| compound | space group | case | method | remark | result |
|---|---|---|---|---|---|
| CsLiTlBi | R3m | neutral Bi interstitial, 32-atom cell, from the pure elements | vdW-DF | doubtful: it includes the strain energy of another functional's geometry | ΔEf 1.10 eV |
| Ba₂ZrTiO₆ | P4mm | - | r²SCAN | - | unit-cell edge length a 5.764 angstrom; lattice constant c 4.200 angstrom |